Calculated properties

1. Ba$_3$Ag$_2$As$_4$ [#12]: r2SCAN+rVV10 field gradient Vzz (Ag) 16.6 ×10²¹ V/m², field gradient's asymmetry (Ag) 0.59
2. Rb$_2$TlPuCl$_6$ [#14]: r2SCAN+U field gradient Vzz (Rb) 1.90 ×10²¹ V/m², field gradient's asymmetry (Rb) 0.95, quadrupole coupling size (Rb) 6.12 MHz, highest NQR line (Rb) 3.49 MHz, field gradient Vzz (Tl) -3.32 ×10²¹ V/m², field gradient's asymmetry (Tl) 0.62
3. C$_{15}$H$_{10}$BrFO$_2$S [#2]: r2SCAN+rVV10 field gradient Vzz (S) -20.0 ×10²¹ V/m², field gradient's asymmetry (S) 0.20, quadrupole coupling size (S) 33.5 MHz, highest NQR line (S) 16.9 MHz, field gradient Vzz (Br) 73.8 ×10²¹ V/m², field gradient's asymmetry (Br) 0.07
4. K$_4$CaPu$_3$O$_{12}$ [#229]: r2SCAN+U field gradient Vzz (K) 1.16 ×10²¹ V/m², field gradient's asymmetry (K) 0.49, quadrupole coupling size (K) 1.70 MHz, highest NQR line (K) 0.881 MHz, field gradient Vzz (Ca) -0.036 ×10²¹ V/m², field gradient's asymmetry (Ca) 0.00